Computed values

formula  system  method  remark  result
the Wulff shape of rutile (P42/mnm) GeO2  bare, built from the faces (001), (100), (101), (110)  r2SCAN+rVV10  not checked against measurements  area share of the (110) faces 35 %; area share of the (101) faces 36 %; area share of the (100) faces 29 %; area share of the (001) faces 0.0 %
Wulff shape of α-PbO2-type (Pbcn) TiO2  with water at a chemical potential of -1.5 eV from a free molecule's energy at 0 K, built from the faces (001), (100), (110)  r2SCAN+rVV10  not checked against measurements  area share of the (110) faces 68 %; area share of the (001) faces 30 %; area share of the (100) faces 2 %